Calculated properties

ScSe2Tl [R-3m]
functional: HSE06+D3
calculated Eg: 0.90 eV